- magnesium heptaboride (MgB7) (C2/m), Cl-on-B substitution (Cl(B)) (site 1 of 5), 1 of 56 replaced: DFT (PBEsol) substitutional energy 6.96 eV
- BaCuSn (P4/nmm), Sr substituting for Ba, 1 in 8: DFT (PBEsol) substitutional energy -0.03 eV